Computed values

caesium permanganate (Pnma, no. 62) by DFT-r2SCAN -> ratio of bulk modulus to shear modulus 2.43, longitudinal sound velocity 2.65 km s⁻¹, shear-wave speed c$_s$ 1.36 km s⁻¹, average acoustic velocity 1.53 km s⁻¹, Debye temperature θ$_D$ 170 K, minimum lattice thermal conductivity 0.42 W/(m K)
Sr3Sn5 (Cmcm) by DFT-r2SCAN (remark: metallic, and in good metals electrons carry most of the heat) -> ratio of bulk modulus to shear modulus 1.75, longitudinal sound velocity 3.35 km s⁻¹, shear-wave speed c$_s$ 1.91 km s⁻¹, average acoustic velocity 2.12 km s⁻¹, Debye temperature θ$_D$ 200 K, minimum lattice thermal conductivity 0.40 W/(m K)
Ca2Fe2O7 (Fd-3m) by r2SCAN+U (remark: metallic, and in good metals electrons carry most of the heat) -> ratio of bulk modulus to shear modulus 1.70, longitudinal sound velocity 7.87 km s⁻¹, shear-wave speed c$_s$ 4.52 km s⁻¹, average acoustic velocity 5.02 km s⁻¹, Debye temperature θ$_D$ 670 K, minimum lattice thermal conductivity 1.9 W/(m K)
MgIr2Zn (C2/m) by DFT-r2SCAN (remark: metallic, and in good metals electrons carry most of the heat) -> ratio of bulk modulus to shear modulus 2.27, longitudinal sound velocity 4.63 km s⁻¹, shear-wave speed c$_s$ 2.44 km s⁻¹, average acoustic velocity 2.73 km s⁻¹, Debye temperature θ$_D$ 333 K, minimum lattice thermal conductivity 0.89 W/(m K)
Sc$_4$Rh$_3$Au (P4/mmm, no. 123) by DFT-r2SCAN (remark: metallic, and in good metals electrons carry most of the heat) -> ratio of bulk modulus to shear modulus 2.61, longitudinal sound velocity 5.05 km s⁻¹, shear-wave speed c$_s$ 2.55 km s⁻¹, average acoustic velocity 2.86 km s⁻¹, Debye temperature θ$_D$ 329 K, minimum lattice thermal conductivity 0.84 W/(m K)
FePd5Te (P4/mmm) by DFT-r2SCAN (remark: metallic, and in good metals electrons carry most of the heat) -> ratio of bulk modulus to shear modulus 2.94, longitudinal sound velocity 4.55 km s⁻¹, shear-wave speed c$_s$ 2.20 km s⁻¹, average acoustic velocity 2.47 km s⁻¹, Debye temperature θ$_D$ 288 K, minimum lattice thermal conductivity 0.76 W/(m K)
Ba$_2$Au$_2$In (C2/c, no. 15) by DFT-r2SCAN (remark: metallic, and in good metals electrons carry most of the heat) -> ratio of bulk modulus to shear modulus 2.67, longitudinal sound velocity 2.64 km s⁻¹, shear-wave speed c$_s$ 1.32 km s⁻¹, average acoustic velocity 1.48 km s⁻¹, Debye temperature θ$_D$ 141 K, minimum lattice thermal conductivity 0.30 W/(m K)
γ-titanium monohydride (P4$_2$/mmc, no. 131) by DFT-r2SCAN (remark: metallic, and in good metals electrons carry most of the heat) -> ratio of bulk modulus to shear modulus 3.11, longitudinal sound velocity 6.91 km s⁻¹, shear-wave speed c$_s$ 3.28 km s⁻¹, average acoustic velocity 3.69 km s⁻¹, Debye temperature θ$_D$ 511 K, minimum lattice thermal conductivity 1.6 W/(m K)